HISS gives a Si dangling bond (backed by three C) near the interface of SiO2 on the polar faces of 4H-SiC (model 3) (0.6 Å into the 4H-SiC from interface 1, the Si face, (0001), of 4H-SiC against SiO2, total charge 0, reaction: Si• + HCl → Si-Cl + H) (remark: one path at one site in one model; the released atom ends up bonded, not free; not checked against measurements) an E_IS relative to neutral DB + HCl(g) of 0.34 eV, a TS energy referenced to the separated reactants, neutral dangling bond and gas-phase HCl of 0.97 eV and an E_FS relative to neutral DB + HCl(g) of -2.33 eV.